Calculated properties

interstitial O in amorphous InGaZnO4 of low density (5.24 g/cm³), at a site where it rests at charge 0 as a peroxide ion, with O bonded to Ga at 1.93 Å, In at 2.14 Å, and O bonded to In at 2.24 Å, Zn at 2.31 Å, In at 2.31 Å; HISS (remark: a learned potential made the glass; not checked against measurements, and a related check on crystals missed; a single hole may be bound too weakly; one site in one model); effective electron–electron correlation energy U -0.48 eV
peroxy linkage formed by self-trapped holes (charge state +2) in an amorphous oxide of In and Zn in the atomic ratio 1:2, on atoms within a few Å of an O site at the top of the valence band, originally bonded to Zn at 1.99 Å, In at 2.12 Å, In at 2.41 Å, Zn at 2.49 Å; HISS (remark: a learned potential made the glass; not checked against measurements, and a related check on crystals missed; a single hole may be bound too weakly; one site in one model; includes a lasting rearrangement of the glass; a lower form of another sort isn't counted); effective electron–electron correlation energy U -0.98 eV
interstitial O in amorphous In-Ga-Zn oxide (In:Ga:Zn = 5:1:3), at a site where it rests at charge 0 as a peroxide ion, with O bonded to Ga at 1.92 Å, In at 2.46 Å, In at 2.61 Å, and O bonded to Zn at 2.11 Å, In at 2.15 Å; r2SCAN (remark: a learned potential made the glass; not checked against measurements, and a related check on crystals missed; a single hole may be bound too weakly; one site in one model); effective electron–electron correlation energy U 0.01 eV
N vacancy near the interface of Si₃N₄ on the polar faces of GaN, a-Si₃N₄/GaN(0001) Ga-face, interface 1, 5.1 Å into the a-Si₃N₄, site bonded to 3 Si; TASK (remark: one site in one model; includes a wider rearrangement of the stack; the same calculation in HSE06 missed its lab check); disproportionation energy U_eff for 2 D^q → D^(q+1) + D^(q−1), q = 0 0.51 eV
O vacancy near an interface of the HfO₂/SiO₂/Si(001) stack, site bound to 3 Hf in a-HfO₂, 1.1 Å away from interface 2, the first between SiO₂ and HfO₂; TASK (remark: one site in one model; not converged with the cell's size; a lower structure may be missing; the same calculation in HSE06 missed its lab check); disproportionation energy U_eff for 2 D^q → D^(q+1) + D^(q−1), q = +1 -0.27 eV
peroxide defect formed by hole self-trapping (charge state +2) in a-Ga₂O₃, on atoms within a few Å of an O site at the top of the valence band, originally bonded to Ga at 1.76 Å, Ga at 1.83 Å; DD-PBE0 (remark: a learned potential made the glass; not checked against measurements, and a related check on crystals missed; a single hole may be bound too weakly; one site in one model); effective electron–electron correlation energy U -0.99 eV
N on O's site in amorphous In2O3, mean over sites; r2SCAN (remark: a learned potential made the glass; not checked against measurements, and a related check on crystals missed; a single hole may be bound too weakly); effective electron–electron correlation energy U 0.11 eV
V_Ge near the interface of a pseudomorphic Si₀.₇₅Ge₀.₂₅ epilayer on Si(001), z = 7.6 Å into Si₀.₇₅Ge₀.₂₅, with z = 0 at interface 1, site surrounded by 2 Ge and 2 Si nearest neighbours; TASK (remark: one site in one model; the same calculation in HSE06 missed its lab check); disproportionation energy U_eff for 2 D^q → D^(q+1) + D^(q−1), q = +1 0.11 eV; disproportionation energy U_eff for 2 D^q → D^(q+1) + D^(q−1), q = 0 0.55 eV
O₂ as a molecular interstitial in an amorphous oxide with cation composition Ga:Zn = 1:2, void-adjacent site where it sits as triplet O₂ in charge state 0, neither O bonded to a metal; HISS (remark: a learned potential made the glass; not checked against measurements, and a related check on crystals missed; one site in one model; includes a lasting rearrangement of the glass); effective electron–electron correlation energy U 0.29 eV
interstitial hydrogen near the interface between amorphous SiO₂ and the underlying amorphous InGaZnO₄, 1.9 Å from interface 2 in a-InGaZnO₄, bonded to 1 O for q = +1 and to 1 Zn for q = -1; TASK (remark: one site in one model; the H stays a proton, with its electrons on the stack's own atoms; the same calculation in HSE06 missed its lab check); disproportionation energy U_eff for 2 D^q → D^(q+1) + D^(q−1), q = 0 -1.81 eV
peroxy linkage formed by self-trapped holes (charge state +2) in an amorphous oxide of In and Ga in the atomic ratio 1:2, located within a few Å of an O atom contributing to the VBM, whose bonds were originally 1.80 Å to Ga and 2.13 and 2.20 Å to In; HISS (remark: a learned potential made the glass; not checked against measurements, and a related check on crystals missed; a single hole may be bound too weakly; one site in one model); effective electron–electron correlation energy U -0.73 eV
O₂ as a molecular interstitial in an amorphous oxide with cation composition Ga:Zn = 1:1, void-adjacent site where it sits as triplet O₂ in charge state 0, neither O bonded to a metal; HISS (remark: a learned potential made the glass; not checked against measurements, and a related check on crystals missed; one site in one model); effective electron–electron correlation energy U -0.04 eV
O₂ as a molecular interstitial in an amorphous oxide with cation composition In:Zn = 2:1, at a site beside a void where it rests at charge 0 as a triplet O2 molecule, with O bonded to Zn at 2.33 Å, and O bonded to Zn at 2.35 Å; r2SCAN (remark: a learned potential made the glass; not checked against measurements, and a related check on crystals missed; one site in one model; includes a lasting rearrangement of the glass); effective electron–electron correlation energy U 0.21 eV
interstitial O₂ in amorphous InGaZnO_x (In:Ga:Zn = 1:1:2), void-adjacent site where it sits as triplet O₂ in charge state 0, neither O bonded to a metal; HSE06 (relaxed in HSE06) (remark: a learned potential made the glass; not checked against measurements, and a related check on crystals missed; one site in one model); effective electron–electron correlation energy U -0.11 eV
oxygen interstitial defect in a-In-Ga-O, In/Ga = 1/5, at the position where it settles into a peroxide moiety at charge 0, one O bridging Ga atoms at 1.99 and 2.07 Å, the other bridging Ga atoms at 1.88 and 2.34 Å; HSE06 (remark: a learned potential made the glass; not checked against measurements, and a related check on crystals missed; a single hole may be bound too weakly; one site in one model; a lower form of another sort isn't counted); effective electron–electron correlation energy U -0.53 eV
Si vacancy near the SiO₂/4H-SiC(0001) and (000-1) interfaces, 0.7 Å into the 4H-SiC from interface 1, the Si face, (0001), of 4H-SiC against SiO2, at a site bonded to 3 C + 1 O; TASK (remark: one site in one model; not converged with the cell's size; the same calculation in HSE06 missed its lab check); disproportionation energy U_eff for 2 D^q → D^(q+1) + D^(q−1), q = -3 0.63 eV
amorphous indium gallium zinc oxide (In:Ga:Zn = 5:1:6 in atomic ratio) with interstitial oxygen, at a site where it rests at charge 0 as a peroxide ion, with O bonded to Zn at 2.05 Å, Zn at 2.16 Å, In at 2.22 Å, and O bonded to Zn at 1.94 Å, Zn at 2.24 Å, In at 2.32 Å, Zn at 2.46 Å; HSE06 (relaxed in HSE06) (remark: a learned potential made the glass; not checked against measurements, and a related check on crystals missed; one site in one model); effective electron–electron correlation energy U -0.99 eV
amorphous indium gallium zinc oxide (In:Ga:Zn = 2:1:2 in atomic ratio) with interstitial oxygen, peroxo site, q = 0 geometry: d(O–Zn) = 2.00 Å, d(O–In) = 2.14 Å, d(O′–Zn) = 1.93 Å, d(O′–In) = 2.27 Å; HSE06 (relaxed in HSE06) (remark: a learned potential made the glass; not checked against measurements, and a related check on crystals missed; one site in one model); effective electron–electron correlation energy U -0.88 eV
peroxide defect formed by hole self-trapping (charge state +2) in amorphous In-Ga-Zn-O (In:Ga:Zn = 4:1:1), on atoms within a few Å of an O site at the top of the valence band, originally bonded to Zn at 2.01 Å, Zn at 2.02 Å, In at 2.13 Å, In at 2.27 Å; r2SCAN (remark: a learned potential made the glass; not checked against measurements, and a related check on crystals missed; a single hole may be bound too weakly; one site in one model; the holes would rather be in the valence band); effective electron–electron correlation energy U -0.43 eV
single N-for-O substitution in an amorphous oxide with cation composition In:Ga:Zn = 3:2:1, O site with d(O–Ga) = 1.82 Å, d(O–Zn) = 1.88 Å, d(O–In) = 2.14 Å in the defect-free cell; HSE06 (remark: a learned potential made the glass; not checked against measurements, and a related check on crystals missed; a single hole may be bound too weakly; one site in one model); effective electron–electron correlation energy U -0.15 eV
amorphous indium gallium zinc oxide (In:Ga:Zn = 3:1:1 in atomic ratio) with interstitial oxygen, at a site where it rests at charge 0 as a peroxide ion, with O bonded to Zn at 1.96 Å, In at 2.22 Å, In at 2.26 Å, and O bonded to Ga at 2.03 Å, Zn at 2.05 Å, In at 2.59 Å; HSE06 (relaxed in HSE06) (remark: a learned potential made the glass; not checked against measurements, and a related check on crystals missed; one site in one model; a lower form of another sort isn't counted); effective electron–electron correlation energy U -0.62 eV
single N-for-O substitution in an amorphous oxide with cation composition In:Ga:Zn = 2:3:1, at an O site with original bond lengths of 1.83 and 1.87 Å (Ga–O) and 2.16 Å (In–O); HSE06 (remark: a learned potential made the glass; not checked against measurements, and a related check on crystals missed; a single hole may be bound too weakly; one site in one model); effective electron–electron correlation energy U -0.19 eV
N on O's site in amorphous In-Zn oxide (In:Zn = 1:5), at an O site originally bonded to Zn at 1.94 Å, Zn at 1.94 Å, Zn at 2.03 Å, Zn at 2.14 Å; r2SCAN (remark: a learned potential made the glass; not checked against measurements, and a related check on crystals missed; a single hole may be bound too weakly; one site in one model; in a larger cell the conduction band may take its electrons); effective electron–electron correlation energy U 0.46 eV
regular arsenic-arsenic bond near the interface of Al₂O₃ with the arsenic-terminated (001) face of In₀.₅Ga₀.₅As, 1.2 Å into the In0.5Ga0.5As from interface 1, the upper As-terminated (001) face of In0.5Ga0.5As against Al2O3, at a site bonded to 1 As + 1 Ga + 1 In; HSE06 (remark: one site in one model; this method missed its lab check); disproportionation energy U_eff for 2 D^q → D^(q+1) + D^(q−1), q = +1 0.02 eV